Simulation summary

When the recoil ejection of Cl from the surface of β-Si3N4(0001) with 6.0 NH2 and 6.0 NH per nm², then modified (added HCl: 0.7 per nm²) (kick along the outward normal to the Cl atom, which has no covalent bonds to the surface and is outermost, 1.50 nm² cell at 0 K) is calculated with DFT-r2SCAN, the Cl-H distance at its nearest contact with the surface (before the kick) is 1.92 Å.